With AM05, we obtain for Ga_In in LiIn3 intermetallic (space group Pm-3m) (on 1 of 24 sublattice sites) a density of states within about 0.4 eV of the Fermi level of 0.357 states/eV per atom.